| compound | symmetry | method | result |
|---|---|---|---|
| cubic intermetallic Zr3Au4Sn4 | P-43m | HSE06 | theoretical band gap 0.58 eV |
| tetragonal gallium orthovanadate | I-4 | r2SCAN+U | shear modulus of elasticity 10 GPa; modulus of elasticity in tension 22 GPa |